According to PBEsol, NiCuIn [Imma] has a heat of formation of 0.04 eV/atom.